First-principles data

HSE06 run on V2ZrN (P4/nmm), in the ZrTa2N lattice finished: theoretical energy gap = 0.00 eV
GFN1-xTB (tight binding) run on ZnCu2Cl4 (P-42m) finished: theoretical energy gap = 2.67 eV
LDA run on Ir2ZnTe4 (Fd-3m) finished: theoretical energy gap = 0.37 eV
WC run on Al3PtNb2 (Cmmm), +2% biaxial strain in (001), no Poisson relaxation finished: theoretical energy gap = 0.00 eV
HSE06 run on V4Al3 (I4/mmm) finished: theoretical energy gap = 0.00 eV
optB86b-vdW run on HgCd2LaSi (I4mm) finished: theoretical energy gap = 0.00 eV
PBE0 run on Sn2CdBeP4 (I-4) finished: theoretical energy gap = 2.23 eV
DD-RSH-CAM+SOC run on Ge3S2BrCl (Cm) finished: theoretical energy gap = 1.15 eV